First-principles data

At the PBEsol level, HfSi$_2$N$_4$ (R3m, no. 160) (using the GeSi$_2$N$_4$ cell parameters) shows an average nearest-neighbor distance ⟨d$_{NN}$⟩ of 1.811 Å and a mean first-shell distance at the Hf site of 1.995 Å.
At the PBE level, TiZrSi2O8 (I-4m2) (on the lattice of HfZrSi2O8) shows an average nearest-neighbor distance ⟨d$_{NN}$⟩ of 1.733 Å and an avg. NN distance at the Ti site (8 neighbors) of 2.175 Å.
According to r²SCAN, LaPt5 (P6/mmm) (+3.6% shear strain between [1-100] and [11-20]) has an average nearest-neighbor distance ⟨d$_{NN}$⟩ of 2.752 Å, a minimum first-shell distance around Pt of 2.669 Å and a longest Pt bond length in the first coordination shell of 2.753 Å.
According to PBEsol, In$_3$GaN$_4$ (indium gallium nitride) (Cm, no. 8) (+2.4% (100) biaxial strain, out-of-plane dimension fixed) has an average nearest-neighbor distance ⟨d$_{NN}$⟩ of 2.079 Å, a minimum first-shell distance around Ga of 1.988 Å and a longest Ga bond length in the first coordination shell of 2.078 Å.
According to PBEsol, Dy$_2$Hf$_2$O$_7$ pyrochlore (uniaxially strained by +1.5% along [110], zero transverse strain) has an average nearest-neighbor distance ⟨d$_{NN}$⟩ of 2.114 Å, a minimum first-shell distance around O of 2.056 Å and a longest O bond length in the first coordination shell of 2.271 Å.
At the PBE level, Pt$_2$PdNiSi$_4$ (platinum palladium nickel silicide) (Pm, no. 6) (uniaxially strained by +2% along [001], zero transverse strain) shows an average nearest-neighbor distance ⟨d$_{NN}$⟩ of 2.406 Å, a minimum first-shell distance around Ni of 2.375 Å and a longest Ni bond length in the first coordination shell of 2.930 Å.
At the rev-vdW-DF2 level, MnNbCl$_6$ (manganese niobium chloride) (P$\bar{3}$1m, no. 162) (using the MnNbBr$_6$ cell parameters) shows an average nearest-neighbor distance ⟨d$_{NN}$⟩ of 2.438 Å and an avg. NN distance at the Cl site (2 neighbors) of 2.479 Å.
At the PBEsol level, CdHgZnS$_3$ (cadmium mercury zinc sulfide) (P3m1, no. 156) (under +4.5% shear between [1$\bar{1}$00] and [11$\bar{2}$0]) shows an average nearest-neighbor distance ⟨d$_{NN}$⟩ of 2.420 Å, a minimum first-shell distance around Cd of 2.494 Å and a longest Cd bond length in the first coordination shell of 2.497 Å.
According to PBEsol, V$_6$FeAu intermetallic (Pm$\bar{3}$, no. 200) (under +1.2% shear between [110] and [001]) has an average nearest-neighbor distance ⟨d$_{NN}$⟩ of 2.342 Å, a minimum first-shell distance around Fe of 2.594 Å and a longest Fe bond length in the first coordination shell of 2.619 Å.
According to PBE, LaScO$_3$ (lanthanum scandate) (P3m1, no. 156) (using the GdScO$_3$ cell parameters) has an average nearest-neighbor distance ⟨d$_{NN}$⟩ of 2.172 Å and an avg. NN distance at the La site (7 neighbors) of 2.423 Å.
According to PBE, TaMo4CN4 (P-6m2) (on the lattice of TaNb4CN4) has an average nearest-neighbor distance ⟨d$_{NN}$⟩ of 2.228 Å and an avg. NN distance at the Mo site (6 neighbors) of 2.238 Å.
At the PBE+D3(BJ) level, TiVS2Te2 (P3m1) (on the lattice of MoVS2Te2) shows an average nearest-neighbor distance ⟨d$_{NN}$⟩ of 2.476 Å and an avg. NN distance at the Ti site (6 neighbors) of 2.580 Å.